When Zn located at the Σ7 (0001) twist grain boundary of hcp Ru (solute coverage of one atom per 1.33 nm²) is calculated with r2SCAN meta-GGA (remark: this method missed its lab check), the E_seg,min (from a bulk Ru substitutional site, negative if bound) is -0.67 eV.